bare TiN(100), Cl atom (bonded to Si) of intact adsorbed Si2Cl6, coverage 0.86 per nm² by r²SCAN+rVV10 (remark: partly dissociated, with a bond stretched by over 18%) -> length of the Cl–Si bond 2.06 Å, height relative to the topmost heavy atom of the surface before adsorption 4.6 Å
bare Si0.5Ge0.5(100), with buckled dimers (p(2×2)), Cl atom (bonded to Si of the surface) of reacted HCl (split into Cl (on Si) and H (on Ge)), coverage 0.82 per nm² by r²SCAN+rVV10 (remark: one random arrangement of the alloy; other products may be lower) -> length of the Cl-Si bond to the substrate 2.08 Å, height relative to the topmost heavy atom of the surface before adsorption 1.5 Å
Si(100)-(2×1), with one OH and one H on each dimer, and every OH on the same side of the row, Cl atom (bonded to Si of the surface) of reacted BCl3 (split into BCl2HO (with OH from the slab, with no bond to the surface) and Cl (on Si)), coverage 0.85 per nm² by r²SCAN+rVV10 (remark: other products may be lower) -> length of the Cl-Si bond to the substrate 2.10 Å, height relative to the topmost heavy atom of the surface before adsorption 0.4 Å
am-Al2O3 with a surface OH concentration of 7.2 per nm², Cl atom (bonded to Si; accepting 2 H bonds from O) of intact adsorbed SiH2Cl2, coverage 0.90 per nm² by r²SCAN+rVV10 (remark: one small patch, and a learned potential made the glass; the surface is metastable, as it has a lower form; a bond of the surface opens) -> length of the Cl–Si bond 2.31 Å, shortest accepted hydrogen-bond distance r(H···A) with O as donor 2.15 Å, height relative to the topmost heavy atom of the surface before adsorption 0.3 Å
SiO2(101) (α-cristobalite, single SiOH: 4.9 nm⁻²), Cl atom (in Cl5Si2; bonded to Si; one of 5 alike) of the adsorbed product of the step O-H* + Si2Cl6 → O-Si(SiCl3)Cl2* + HCl (SiCl3 = trichlorosilyl), coverage 0.61 per nm² by r²SCAN+rVV10 (remark: the product may have lower forms) -> length of the Cl–Si bond 2.05 Å, height relative to the topmost heavy atom of the surface before adsorption 2.3 Å
bare Rh(111), Cl atom (bonded to Si, and to Rh of the surface) of intact adsorbed SiCl2, coverage 1.01 per nm² by r²SCAN+rVV10 (remark: at best metastable, as a reacted form is lower) -> length of the Cl–Si bond 2.18 Å, length of the Cl-Rh bond to the substrate 2.50 Å, height relative to the topmost heavy atom of the surface before adsorption 2.6 Å
clean Mo(110), Cl atom (bonded to Si, and to Mo of the surface; one of 3 alike) of intact adsorbed SiCl4, coverage 0.89 per nm² by r²SCAN+rVV10 (remark: at best metastable, as a reacted form is lower) -> length of the Cl–Si bond 2.05 Å, length of the Cl-Mo bond to the substrate 2.75 Å, height relative to the topmost heavy atom of the surface before adsorption 2.8 Å
hydroxylated monoclinic HfO2(-111), with 2.3 terminal OH and 2.3 bridging OH per nm², Cl atom (bonded to Si; one of 3 alike) of intact adsorbed Si2Cl6, coverage 0.76 per nm² by r²SCAN+rVV10 (remark: partly dissociated, with a bond stretched by over 18%; at best metastable, as a reacted form is lower) -> length of the Cl–Si bond 2.04 Å, height relative to the topmost heavy atom of the surface before adsorption 3.7 Å
bare, unpassivated (10-10) AlN, Cl atom (in Cl3Si; bonded to Si, and to Al of the surface) of reacted SiCl4 (split into Cl3Si (on Al and N) and Cl (on Al)), coverage 1.08 per nm² by r²SCAN+rVV10 (remark: other products may be lower) -> length of the Cl–Si bond 2.20 Å, length of the Cl-Al bond to the substrate 2.30 Å, height relative to the topmost heavy atom of the surface before adsorption 2.1 Å
clean Cu(111), Cl atom (bonded to Si; one of 2 alike) of intact adsorbed SiCl2, coverage 1.14 per nm² by r²SCAN+rVV10 (remark: at best metastable, as a reacted form is lower) -> length of the Cl–Si bond 2.08 Å, height relative to the topmost heavy atom of the surface before adsorption 3.2 Å
bare Ru(0001), Cl atom (in Cl2Si; bonded to Si, and to Ru of the surface) of reacted SiH2Cl2 (split into Cl2Si (on Ru) and 2 × H (on Ru)), coverage 0.99 per nm² by r²SCAN+rVV10 (remark: other products may be lower) -> length of the Cl–Si bond 2.20 Å, length of the Cl-Ru bond to the substrate 2.52 Å, height relative to the topmost heavy atom of the surface before adsorption 2.6 Å
pristine NiSi(010) in the Pnma setting with b as the smallest lattice parameter, Cl atom (bonded to Si of the surface) of reacted SiH2Cl2 (split into ClH2Si (on Ni and Si) and Cl (on Si)), coverage 0.89 per nm² by r²SCAN+rVV10 (remark: the thin slab distorts; the surface is metastable, as it has a lower form; other products may be lower) -> length of the Cl-Si bond to the substrate 2.11 Å, height relative to the topmost heavy atom of the surface before adsorption 2.0 Å
bare, unpassivated (110) RuAl, Cl atom (bonded to Si, and to Ru of the surface) of intact adsorbed SiMe3Cl, coverage 1.00 per nm² by r²SCAN+rVV10 (remark: at best metastable, as a reacted form is lower) -> length of the Cl–Si bond 2.12 Å, length of the Cl-Ru bond to the substrate 2.57 Å, height relative to the topmost heavy atom of the surface before adsorption 2.7 Å
β-Si3N4(0001) slab terminated by 6.0 NH2 and 6.0 NH per square nanometer of surface, Cl atom (in Cl2HSi; bonded to Si; one of 2 alike) of the adsorbed product of the step N-H* + SiHCl3 → N-SiHCl2* + HCl, coverage 0.67 per nm² by r²SCAN+rVV10 (remark: the product may have lower forms) -> length of the Cl–Si bond 2.07 Å, height relative to the topmost heavy atom of the surface before adsorption 2.3 Å
pristine CoSi2(111) terminated by a complete Si–Co–Si triple layer, Cl atom (bonded to Si and Co of the surface) of reacted SiH3Cl (split into SiH3 (on Co and Si) and Cl (on Co and Si)), coverage 0.91 per nm² by r²SCAN+rVV10 (remark: other products may be lower) -> length of the Cl-Si bond to the substrate 2.19 Å, length of the Cl-Co bond to the substrate 2.38 Å, height relative to the topmost heavy atom of the surface before adsorption 1.7 Å
clean Ir(111), Cl atom (in Cl2Si; bonded to Si) of reacted Si2Cl6 (split into Cl2Si (on Ir), Cl3Si (on Ir) and Cl (on Ir)), coverage 0.98 per nm² by r²SCAN+rVV10 (remark: other products may be lower) -> length of the Cl–Si bond 2.04 Å, height relative to the topmost heavy atom of the surface before adsorption 3.6 Å
hydroxylated (111)-oriented MgO slab with 13.1 bridged OH groups per nm², Cl atom (bonded to Si; accepting 2 H bonds from O; one of 2 alike) of intact adsorbed SiCl4, coverage 1.09 per nm² by r²SCAN+rVV10 (remark: a bond of the surface opens) -> length of the Cl–Si bond 2.29 Å, shortest accepted hydrogen-bond distance r(H···A) with O as donor 2.26 Å, height relative to the topmost heavy atom of the surface before adsorption 2.8 Å
am-InGaZnO4 with a surface OH concentration of 6.9 per nm², Cl atom (bonded to Si; accepting an H bond from O; one of 3 alike) of intact adsorbed SiCl4, coverage 0.86 per nm² by r²SCAN+rVV10 (remark: one small patch, and a learned potential made the glass; the surface is metastable, as it has a lower form; at best metastable, as a reacted form is lower) -> length of the Cl–Si bond 2.17 Å, H-bond distance as acceptor, measured to the H on the donor O 2.45 Å, height relative to the topmost heavy atom of the surface before adsorption 1.0 Å
bare TiSi2 (001) substrate (C54 phase), Cl atom (in Cl2HSi; bonded to Si, and to Ti of the surface; one of 2 alike) of reacted SiHCl3 (split into Cl2HSi (on Si and Ti) and Cl (on Ti)), coverage 0.64 per nm² by r²SCAN+rVV10 (remark: the thin slab distorts; the surface is metastable, as it has a lower form; other products may be lower) -> length of the Cl–Si bond 2.16 Å, length of the Cl-Ti bond to the substrate 2.64 Å, height relative to the topmost heavy atom of the surface before adsorption 2.6 Å